{"compound": "Bi2Ge2TeSe2S2", "space_group": "P-3m1", "method": "r2SCAN+D4", "density [g/cm³]": 6.48, "energy above competing phases [meV/atom]": 94}
{"compound": "rhenium nickel boride ReNiB", "space_group": "Pnma", "system": "treated as non-magnetic", "method": "DFT-r2SCAN", "density [g/cm³]": 14.23, "cohesive energy [eV/atom]": 6.38, "states at Fermi level [per eV per atom]": 0.46}
{"compound": "(H3O)I", "space_group": "R3m", "method": "r2SCAN+rVV10", "density [g/cm³]": 3.03, "energy above competing phases [meV/atom]": -17, "cohesive energy [eV/atom]": 2.96}
{"compound": "P8S19", "space_group": "R3", "method": "r2SCAN+D4", "density [g/cm³]": 1.78}
{"compound": "hcp yttrium", "space_group": "P63/mmc", "system": "treated as non-magnetic", "method": "DFT-r2SCAN", "density [g/cm³]": 4.41, "cohesive energy [eV/atom]": 4.08, "states at Fermi level [per eV per atom]": 1.822, "expt.": "Y (P63/mmc): density = 4.472 g/cm³ (293 K), cohesive energy = 103 kcal/mol (298 K)"}
{"compound": "Pd-Tl-Pb compound PdTl2Pb5", "space_group": "I4/m", "method": "DFT-r2SCAN", "density [g/cm³]": 11.15, "energy above competing phases [meV/atom]": 37, "cohesive energy [eV/atom]": 2.85, "states at Fermi level [per eV per atom]": 0.45}
{"compound": "thallium beryllium chloride Tl2BeCl4", "space_group": "I-42m", "method": "r2SCAN+rVV10", "density [g/cm³]": 4.95, "cohesive energy [eV/atom]": 3.39}
{"compound": "Ba3Gd4O9", "space_group": "R3", "method": "DFT-PBE", "density [g/cm³]": 6.83, "energy above competing phases [meV/atom]": 22, "cohesive energy [eV/atom]": 6.13}